Computed values

ordered BiSbSe₁.₅Te₁.₅ (Cm), -1% strain applied along the [010] axis / HSE06@PBE / calculated direct gap Eg,dir 0.448 eV